Formula	System	Method	VBM depth below vacuum [eV]
indium(II) telluride	nanosheet	r2SCAN meta-GGA	5.7